DFT results

gaseous Co(MeCp)H, name: hydrido(methylcyclopentadienyl)cobalt / ωB97M-V//ωB97X-D3(BJ) / Co 3d contribution to the orbital occupied by the extra electron at the optimized anion geometry: 92 % / C 2p contribution to the orbital occupied by the extra electron at the optimized anion geometry: 6 % / rms radius of the added electron's orbital at the anion equilibrium geometry: 1.0 angstrom
gaseous CoF3, name: cobalt trifluoride / ωB97M-V//ωB97X-D3(BJ) / Co 3d contribution to the orbital occupied by the extra electron at the optimized anion geometry: 89 % / F 2p contribution to the orbital occupied by the extra electron at the optimized anion geometry: 11 % / rms radius of the added electron's orbital at the anion equilibrium geometry: 0.9 angstrom
gaseous Co(MeCp)(CO), name: carbonyl(methylcyclopentadienyl)cobalt / ωB97M-V//ωB97X-D3(BJ) (remark: spin-contaminated) / Co 3d contribution to the orbital occupied by the extra electron at the optimized anion geometry: 67 % / Co 4s contribution to the orbital occupied by the extra electron at the optimized anion geometry: 22 % / C 2p contribution to the orbital occupied by the extra electron at the optimized anion geometry: 5 % / rms radius of the added electron's orbital at the anion equilibrium geometry: 1.4 angstrom
gaseous Co(acac)3, name: tris(acetylacetonato)cobalt / ωB97M-V//ωB97X-D3(BJ) / Co 3d contribution to the orbital occupied by the extra electron at the optimized anion geometry: 86 % / O 2p contribution to the orbital occupied by the extra electron at the optimized anion geometry: 10 % / rms radius of the added electron's orbital at the anion equilibrium geometry: 1.2 angstrom
gaseous Co(O)H, name: hydridooxocobalt / ωB97M-V//ωB97X-D3(BJ) / Co 3d contribution to the orbital occupied by the extra electron at the optimized anion geometry: 61 % / Co 4s contribution to the orbital occupied by the extra electron at the optimized anion geometry: 29 % / O 2p contribution to the orbital occupied by the extra electron at the optimized anion geometry: 9 % / rms radius of the added electron's orbital at the anion equilibrium geometry: 1.2 angstrom
gaseous CoF2, name: cobalt difluoride / ωB97M-V//ωB97X-D3(BJ) / Co 3d contribution to the orbital occupied by the extra electron at the optimized anion geometry: 51 % / Co 4s contribution to the orbital occupied by the extra electron at the optimized anion geometry: 47 % / rms radius of the added electron's orbital at the anion equilibrium geometry: 1.5 angstrom
gaseous CoF2(NH2), name: amidodifluorocobalt / ωB97M-V//ωB97X-D3(BJ) (remark: a structure keeps a stray imaginary mode) / Co 3d contribution to the orbital occupied by the extra electron at the optimized anion geometry: 87 % / N 2p contribution to the orbital occupied by the extra electron at the optimized anion geometry: 6 % / F 2p contribution to the orbital occupied by the extra electron at the optimized anion geometry: 5 % / rms radius of the added electron's orbital at the anion equilibrium geometry: 1.0 angstrom
gaseous CoH(CO)2, name: dicarbonylhydridocobalt / ωB97M-V//ωB97X-D3(BJ) / Co 3d contribution to the orbital occupied by the extra electron at the optimized anion geometry: 68 % / C 2p contribution to the orbital occupied by the extra electron at the optimized anion geometry: 15 % / O 2p contribution to the orbital occupied by the extra electron at the optimized anion geometry: 9 % / C 2s contribution to the orbital occupied by the extra electron at the optimized anion geometry: 4 % / share of the attached electron's orbital in the relaxed anion not accounted for by the isolated atoms' occupied shells: 4 % / rms radius of the added electron's orbital at the anion equilibrium geometry: 1.4 angstrom
gaseous CoI(CO), name: carbonyliodocobalt / ωB97M-V//ωB97X-D3(BJ) (remark: spin-contaminated) / Co 3d contribution to the orbital occupied by the extra electron at the optimized anion geometry: 66 % / Co 4s contribution to the orbital occupied by the extra electron at the optimized anion geometry: 31 % / rms radius of the added electron's orbital at the anion equilibrium geometry: 1.3 angstrom
gaseous CoHF2, name: difluorohydridocobalt / ωB97M-V//ωB97X-D3(BJ) / Co 3d contribution to the orbital occupied by the extra electron at the optimized anion geometry: 94 % / F 2p contribution to the orbital occupied by the extra electron at the optimized anion geometry: 5 % / rms radius of the added electron's orbital at the anion equilibrium geometry: 0.8 angstrom
gaseous Co(CO)(NO)(N2), name: carbonyl(dinitrogen)(nitrosyl)cobalt / ωB97M-V//ωB97X-D3(BJ) (remark: spin-contaminated) / Co 3d contribution to the orbital occupied by the extra electron at the optimized anion geometry: 38 % / N 2p contribution to the orbital occupied by the extra electron at the optimized anion geometry: 34 % / C 2p contribution to the orbital occupied by the extra electron at the optimized anion geometry: 14 % / O 2p contribution to the orbital occupied by the extra electron at the optimized anion geometry: 7 % / share of the attached electron's orbital in the relaxed anion not accounted for by the isolated atoms' occupied shells: 7 % / rms radius of the added electron's orbital at the anion equilibrium geometry: 1.9 angstrom
gaseous CoClBr, name: bromochlorocobalt / ωB97M-V//ωB97X-D3(BJ) / Co 3d contribution to the orbital occupied by the extra electron at the optimized anion geometry: 95 % / rms radius of the added electron's orbital at the anion equilibrium geometry: 0.9 angstrom